Calculated properties

When CoNi2Si4 (space group R-3m) (on the lattice of CoNi2Ge4) is calculated with PBEsol, the average DOS within approximately ±0.2 eV of the Fermi level is 0.441 states/eV per atom.
We ran SOGGA on intermetallic Hf3Pt (space group Pm-3n, #223) and found that its average DOS within approximately ±0.2 eV of the Fermi level is 1.091 states/eV per atom.
We ran BEEF-vdW on Ti3NbC2N2 (space group R3m, #160) and found that its average DOS within approximately ±0.2 eV of the Fermi level is 0.383 states/eV per atom.
We ran r²SCAN+rVV10 on GeSe (space group Pmma, #51) and found that its average DOS within approximately ±0.2 eV of the Fermi level is 0.082 states/eV per atom.
When the calcium zirconium nitride CaZr4N5 (space group I4/m, #87) is calculated with optB88-vdW, the average DOS within approximately ±0.2 eV of the Fermi level is 0.265 states/eV per atom.
We ran optPBE-vdW on Zr4WMn5 (space group P4/mmm) and found that its average DOS within approximately ±0.2 eV of the Fermi level is 0.898 states/eV per atom, its DOS spin polarization near EF is -28.53 % and its largest local magnetic moment (spin contribution) is 0.744 Bohr magnetons.
When intermetallic PdAu6Ga (space group I4/mmm, #139) is calculated with HISS+SOC, the average DOS within approximately ±0.2 eV of the Fermi level is 0.239 states/eV per atom.
When Fe2NiPd (space group P4/nmm) is calculated with r2SCAN, the average DOS within approximately ±0.2 eV of the Fermi level is 0.640 states/eV per atom, the DOS spin polarization near EF is -54.31 %, the largest local magnetic moment (spin contribution) is 3.196 Bohr magnetons and the mL (most magnetic element) is 0.059 Bohr magnetons.
We ran r2SCAN on U2NBiS2 (space group P-4m2, #115) and found that its average DOS within approximately ±0.2 eV of the Fermi level is 0.635 states/eV per atom, its DOS spin polarization near EF is 73.53 % and its largest local magnetic moment (spin contribution) is 2.639 Bohr magnetons.
When intermetallic BaSrNi2Sn2 (space group Cm, #8) ((001) plane strained biaxially by -0.75%) is calculated with PBEsol, the average DOS within approximately ±0.2 eV of the Fermi level is 0.555 states/eV per atom, the strain energy is 0.712 meV atom⁻¹ and the mean in-plane stress σ∥ (positive = tensile) is -0.598 GPa.
We ran LDA+SOC on intermetallic PdIn6 (space group P4/mmm, #123) and found that its average DOS within approximately ±0.2 eV of the Fermi level is 0.466 states/eV per atom.
When PtNb2S4Se2 (space group C2/m, #12) ((010) plane strained biaxially by -1.2%) is calculated with r²SCAN+D3(BJ), the average DOS within approximately ±0.2 eV of the Fermi level is 0.166 states/eV per atom, the strain energy is 2.260 meV atom⁻¹ and the mean in-plane stress σ∥ (positive = tensile) is -1.565 GPa.